Calculated properties

At the PBEsol on r2SCAN geometries level, a-SiO2 (1 OH : 6 Si) with a single Sn interstitial (mean over cells' lowest sites) (remark: not checked against measurements; the glass is a bond-switching model) shows a (0/2+) charge transition level above the VBM of 2.45 eV.
At the DFT-HSE06 level, a vacancy of Te next to a vacancy of Te in zinc-blende CdTe (F-43m) (in its lowest form at each charge) (remark: the pair may not be bound; not checked against measurements) shows a (2+/4+) charge transition level above the VBM of 0.39 eV, a pressure coefficient of ε(+4/+2) − E_V of -187 meV/GPa and a ∂(E_CBM − ε(+4/+2))/∂P of 273 meV/GPa.